Simulation summary

1. (101) surface of α-cristobalite SiO2 with 4.9 Q³ silanols/nm², band of the bend of OH bonded to Si (mixed with the Si-O stretch of OH bonded to Si; the lower in wavenumber of 2 such; one mode per cell) at the reacting site before the step O-HfCl3* + iPrOH → O-HfCl2(OiPr)* + HCl (earlier: HfCl4 binds at O-H and loses Cl as HCl), A_cell = 1.6 nm²: rev-vdW-DF2 (remark: such values missed their lab check in r2SCAN+rVV10) harmonic wavenumber 858 cm-1